Simulation summary

VTaSr4O8 (Cmmm, orthorhombic); r²SCAN+U; hydrostatic pressure coefficient of the energy gap -12.5 meV/GPa; calculated dE_g/d ln V 1.67 eV; calculated volume deformation potential of the minimum direct band gap 1.10 eV; volume scaling exponent of the magnetic moment 0.28; incompressibility K 134 GPa
ZnCdMg6O8 (P4/mmm, tetragonal); r2SCAN; hydrostatic pressure coefficient of the energy gap 19.5 meV/GPa; calculated dE_g/d ln V -3.24 eV; incompressibility K 166 GPa
HgZnO2 (R-3m); r2SCAN; hydrostatic pressure coefficient of the energy gap 7.1 meV/GPa; calculated dE_g/d ln V -0.76 eV; calculated volume deformation potential of the minimum direct band gap -0.02 eV; incompressibility K 107 GPa
Ba2MnSe3 (Pnma); r²SCAN+rVV10; hydrostatic pressure coefficient of the energy gap -53.5 meV/GPa; calculated dE_g/d ln V 2.25 eV; calculated volume deformation potential of the minimum direct band gap 2.25 eV; volume scaling exponent of the magnetic moment 0.09; incompressibility K 42.0 GPa
ferruccite (NaBF4) (Cmcm, orthorhombic); r2SCAN; hydrostatic pressure coefficient of the energy gap 157 meV/GPa; calculated dE_g/d ln V -4.57 eV; calculated volume deformation potential of the minimum direct band gap -5.10 eV; incompressibility K 29.1 GPa
hexagonal FeNaCs2F6 (R-3m, rhombohedral); r²SCAN+U; hydrostatic pressure coefficient of the energy gap 12.8 meV/GPa; calculated dE_g/d ln V -0.50 eV; calculated volume deformation potential of the minimum direct band gap -0.50 eV; volume scaling exponent of the magnetic moment 0.00; incompressibility K 38.8 GPa
ThBaBr6 (Pmma, orthorhombic); r²SCAN+rVV10; hydrostatic pressure coefficient of the energy gap 10.4 meV/GPa; calculated dE_g/d ln V -0.29 eV; calculated volume deformation potential of the minimum direct band gap -0.75 eV; incompressibility K 27.8 GPa
Ga2Sr3Sb4 (C2/c, monoclinic); r²SCAN+rVV10; hydrostatic pressure coefficient of the energy gap -24.5 meV/GPa; calculated dE_g/d ln V 0.93 eV; calculated volume deformation potential of the minimum direct band gap 0.22 eV; incompressibility K 38.2 GPa
normal spinel In2MgO4; r2SCAN; hydrostatic pressure coefficient of the energy gap 35.6 meV/GPa; calculated dE_g/d ln V -5.27 eV; calculated volume deformation potential of the minimum direct band gap -5.27 eV; incompressibility K 148 GPa
EuNaP2O7 (P21/c, monoclinic); r2SCAN; hydrostatic pressure coefficient of the energy gap 51.9 meV/GPa; calculated dE_g/d ln V -3.99 eV; calculated volume deformation potential of the minimum direct band gap -4.02 eV; volume scaling exponent of the magnetic moment 0.17; incompressibility K 76.9 GPa
NbOCl3 (P42/mnm); r²SCAN+rVV10; hydrostatic pressure coefficient of the energy gap -50.8 meV/GPa; calculated dE_g/d ln V 0.81 eV; calculated volume deformation potential of the minimum direct band gap 0.44 eV; incompressibility K 15.9 GPa
AgYSr2S4 (P2/m, monoclinic); r2SCAN; hydrostatic pressure coefficient of the energy gap -58.4 meV/GPa; calculated dE_g/d ln V 3.59 eV; calculated volume deformation potential of the minimum direct band gap 2.57 eV; incompressibility K 61.5 GPa